Simulation summary

Q: What does a collision-limit estimate on PBE0-D3(BJ) give for the gas-phase reaction Ti(iBu)Cl3 → TiCl3 + iBu (remark: not checked against measurements)?
A: The log10 k_∞ (s⁻¹), upper bound, 200 °C is -2.5, the log10 k_∞ (s⁻¹), upper bound, 300 °C is 1.5 and the log10 k_∞ (s⁻¹), upper bound, 400 °C is 4.2.

Q: What does DFT (PBEsol) give for Ga lattice diffusion in face-centred cubic Au (remark: the same calculation in r2SCAN missed its lab check)?
A: The Q_d, including any defect formation is 0.99 eV.

Task: estimate the r2SCAN+rVV10 result for the removal of one surface atom as Cu(g) on Cu(110) + 8.4 O/nm² (adsorbed on the bare surface) (in-plane supercell area: 0.72 nm2) (remark: not checked against measurements; a rebuilt layer, which a real surface needn't reach; an upper bound).
Answer: minimum removal energy over the sites sampled, any ligands coming from the surface 4.11 eV

Q: What does LAK on r2SCAN geometries give for an O atom (bonded to 2 In and 1 Zn; to 3 In and 1 Zn without the defect; 3.00 Å from the defect) at an O vacancy holding one H (charge +1; as H on metal; the missing O was bonded to 3 In; nearest metals In at 2.1 Å, In at 2.3 Å, In at 2.4 Å, In at 2.9 Å and Zn at 3.2 Å) in amorphous In-Ga-Zn oxide (In:Ga:Zn = 10:1:1) (remark: such values missed their lab check; a learned potential made the glass)?
A: The electric quadrupole coupling constant C_Q of the O-17 nucleus is 3.94 MHz.

Task: estimate the r2SCAN+rVV10 result for the reaction GeH4(g) → GeH3* + H* (dissociative adsorption) at the two atoms of one dimer (bare Ge and bare Ge) on 2×1-reconstructed Ge(001), otherwise Cl-terminated (2.56 nm² simulation cell) (remark: not checked against measurements).
Answer: adsorption energy before reaction, E(adsorbed) − E(separated) -0.65 eV and reaction energy ΔE, separated reactants → product, at the most favorable site found -1.91 eV

Task: estimate the LAK + Boltzmann transport with a constant relaxation time result for yttrium tritelluride (YTe3) [Cmcm] (DFT-r2SCAN optimised structure, a_0 < c_0 < b_0) (remark: the same calculation in r2SCAN missed its lab check on Hall coefficients for a constant mean free path; without dispersion, so weakly bound layers or chains may lie too far apart; so anisotropic that a polycrystal's value can lie far from the mean; numerically unsure, as it hardly conducts in one direction).
Answer: ordinary low-field Hall coefficient R_H for B ∥ a at 295 K (negative for electrons) -7.02 ×10⁻¹⁰ m³/C, 295 K ordinary Hall coeff. (low field, B along b, − for electrons, + for holes) 0.653 ×10⁻¹⁰ m³/C, low-field ordinary Hall coefficient R_H at 295 K for B ∥ c -9.33 ×10⁻¹⁰ m³/C and orientationally averaged weak-field ordinary Hall coefficient at 295 K -5.23 ×10⁻¹⁰ m³/C

Task: estimate the ωB97M-V/C-PCM//B3LYP-D4 result for the aqueous cleavage of the Si-Cl bond of Si(SiH3)3-Cl (a cluster model of silicon after a halogen's etch) by HF2⁻ (3 further explicit waters, etchant at 1 mol/L, direct path with no adduct) (remark: this method missed its lab check; the change with temperature is unreliable; rough, as its top isn't a saddle).
Answer: log10 of the Eyring rate constant per bond (s⁻¹) at 80 °C and 1 M etchant 1.5

Task: estimate the r2SCAN+rVV10 result for the reaction GeCl4(g) → GeCl3* + Cl* (dissociative adsorption) at two neighbouring rebonded atoms at a step's foot (bare Si and bare Si) on 2×1-reconstructed Si(001) with rebonded SB steps, otherwise H-terminated (4.73 nm² simulation cell).
Answer: ΔZPE‡ (transition state minus adsorbed state) -0.01 eV, ZPE correction to the transition state energy, referenced to the separated reactants 0.00 eV, zero-point energy correction to the adsorption energy before reaction 0.01 eV and zero-point energy correction to the reaction energy from the separated reactants to the product 0.03 eV

Task: estimate the transition-state theory on ωB97M-V//r2SCAN+rVV10 result for the reaction [C11H19O2]* + Mo(CO)6 → [C11H19O2]Mo(CO)5* + CO at a full inhibitor layer of 2,2,6,6-tetramethyl-3,5-heptanedione (enol) (bound by Hthd + NH2* → C11H19O2* + NH3; 1.7 per nm²), less one molecule per cell, on amorphous Si3N4 with 4.3 NH2 and 4.3 NH per 100 Å² of surface (cell footprint 1.16 nm², gas pressure set to 10 Pa) (remark: not checked against measurements; its edge-sharing tetrahedra may be unusually reactive; one patch of a glass that a learned potential made; the reference layer relaxed to a lower form; the slab has a lower form; with estimated vibrations).
Answer: log10 of the rate constant from the adsorbed state in s⁻¹ at 250 °C -4.3

Task: estimate the LAK on r2SCAN geometries result for a Ga atom (bonded to 4 O at 1.85 to 1.89 Å) in In-Ga-Zn oxide (amorphous, 1:4:1 metal atomic ratio) (pristine, quenched model 2) (remark: such values missed their lab check; a learned potential made the glass).
Answer: ⁷¹Ga C_Q -8.0 MHz

Q: What does PBE0-D3(BJ) give for the gas-phase reaction TiHCl3 → TiHCl2 + Cl?
A: The BDE at 298 K is 402.4 kJ/mol and the molar reaction entropy Δ_rS_m at 298 K and 1 bar is 145 J/(mol K).

Task: estimate the rev-vdW-DF2 result for interstitial C at the coincidence interface of Pnma NiSi(010) with two sheets of graphene (1 solute per 1.13 nm², 4:21 surface-cell coincidence, twist 12.6°, graphene strain 2.4% and 1%) (remark: the same calculation in r2SCAN missed its lab check; an idealized interface, with no sites tried inside the graphene).
Answer: Rice–Wang ΔW_sep per solute atom (solute on the graphene fracture surface, < 0 if embrittling) 5.46 eV